Computed values

According to r2SCAN+rVV10, from the optical spectrum, δ3-MoN has an intraband plasma frequency of 3.46 eV.

At the r2SCAN level, Li2RuSi3 in P63/mmc (spin-orbit: if heavy) shows an ω_log of 18.6 meV, a London magnetic penetration depth of the defect-free crystal (r2SCAN plus any SOC correction) of 68 nm, an intrinsic coherence length ξ_0 (r²SCAN, SOC-corrected where applicable) of 10 nm, a relative width of the superconducting gap distribution on the Fermi surface in r2SCAN, with any spin-orbit coupling correction of 36 % and a λ_ep⟨(ħω)²⟩ in r²SCAN, including any correction for spin–orbit coupling of 711 meV².

At the r2SCAN level, Nb7O12F9 in R-3 shows a formation enthalpy of -3.1 eV/atom.

According to r2SCAN+rVV10, Cu3Sn2Si3P6 in I-43m has a shear modulus μ of 52 GPa and a modulus of elasticity of 130 GPa.

At the r2SCAN+rVV10 level, sodium copper aluminum telluride (NaCuAl2Te4) in Pmn2_1 shows an average volume per atom of 30 Å3/atom.

According to r2SCAN, C in Fd-3m (no spin) has a density of 3.54 g/cm^3 and a cohesion energy of 7.50 eV/atom. When C (diamond, Fd-3m) is measured, the density is 3.51 g/cm³ (298 K, type I) and the cohesive energy is 7.43 eV per atom (0 K).

According to r2SCAN with the coupling to phonons, titanium niobium carbide (TiNb2C3) in Immm (spin-orbit: if heavy) has a Sommerfeld constant from r2SCAN with any spin-orbit coupling correction included of 7.42 mJ/(mol K²).

At the r2SCAN level, magnesium indium nitride (Mg3InN) in Pm-3m shows an average volume per atom of 17 Å3/atom.